Calculated properties

When ScGaO3 (R3c) (-1% uniaxial strain along [0001]) is calculated with GGA-PBEsol (remark: doubtful), the directionally averaged hole effective mass (harmonic mean) is 1.964 m_e.
When Na₆O₂BrI (P4/mmm) is calculated with r²SCAN, the directionally averaged hole effective mass (harmonic mean) is 1.624 m_e.